Computed values

formula & symmetry & case & method & remark & result \\
\hline
Hf$_{2}$CrMn$_{3}$ intermetallic & R$\bar{3}$m & ε = +1.5% along [1$\bar{1}$00], all other strain components zero & MACE-MPA-0 (machine-learned potential) & without LO-TO splitting & highest-frequency Γ mode without LO–TO splitting 332 cm^-1 \\
InGa$_{2}$P$_{3}$ (indium gallium phosphide) & I$\bar{4}$m2 & at 2 GPa & LDA & - & cell volume per atom 21.0 Å³/atom \\
PO$_{2}$ & Im$\bar{3}$ & - & r2SCAN+D3(BJ) & doubtful; without LO-TO splitting & highest-frequency Γ mode without LO–TO splitting 1461 cm^-1 \\
CsHSe & P21/m & - & LDA & - & directionally averaged hole effective mass (harmonic mean) 0.913 m_0 \\
Sr6Ca2N4Se & R3m & -0.8% biaxial strain in the (0001) plane & PBEsol & - & lowest ω$_{opt}$(Γ) (< 0 if imaginary) 55.01 cm^-1 \\
TaSe$_{2}$ (tantalum selenide) & R$\bar{3}$m & -2.25% axial strain in the [11$\bar{2}$0] direction & rVV10 & without LO-TO splitting & highest-frequency Γ mode without LO–TO splitting 255 cm^-1 \\
BaSrCdAs$_{2}$ (barium strontium cadmium arsenide) & Cmc2$_{1}$ & - & LDA & - & directionally averaged hole effective mass (harmonic mean) 0.213 m_0 \\
Y$_{3}$TaSe$_{7}$ (yttrium tantalum selenide) & Cmcm & - & MACE-MPA-0 (machine-learned potential) & without LO-TO splitting & highest-frequency Γ mode without LO–TO splitting 242 cm^-1 \\
K$_{3}$TlBr$_{4}$ (potassium thallium bromide) & Pm$\bar{3}$m & - & r2SCAN & - & electron effective mass m* 0.41 m_0 \\
Sn$_{2}$HfSiS$_{2}$Se$_{6}$ & Cm & - & rVV10 & - & E$_{mix}$ (ref. SnHfSSe$_{3}$ and SnSiSSe$_{3}$, both P3m1) 25.52 meV/atom \\
NiCrF$_{6}$ (nickel chromium fluoride) & R$\bar{3}$ & lattice parameters set to NiMoF$_{6}$ values & MACE-MPA-0 (machine-learned potential) & - & lowest ω$_{opt}$(Γ) (< 0 if imaginary) 77.37 cm^-1 \\
Li$_{2}$CdI$_{4}$ (lithium cadmium iodide) & P$\bar{4}$2m & +2.4% equibiaxial strain in (001) & LDA & - & static relative permittivity 5.9 \\
Ga3Al2PAs4 & R3m & -2.4% uniaxial strain along [11-20] & r2SCAN & - & strain energy 5.247 meV/atom; uniaxial stress σ (positive in tension) -3.182 GPa \\
ZrTiSe$_{2}$Te$_{2}$ & P3m1 & - & rVV10 & - & cell volume per atom 27.1 Å³/atom \\
Be3CdZn2Te6 & P3m1 & - & PBEsol & - & elastic Debye temperature θ$_{D}$ 244.2 K \\
Hf$_{5}$FeS$_{6}$ (hafnium iron sulfide) & P$\bar{3}$1m & - & optPBE-vdW & not the ground state & magnetic moment per atom 0.31 μB per atom \\